Simulation summary

otherwise H-covered Si(001)-2×1, reaction Ga(CH3)3(g) → Ga(CH3)2* + CH3* (dissociative adsorption) at neighbouring atoms of two dimers in one row (bare Si and bare Si), 2.36 nm² cell by r²SCAN+rVV10 -> Ga-Si internuclear distance across the new bond in the optimized product structure 2.40 Å, C-Si internuclear distance across the new bond in the optimized product structure 1.89 Å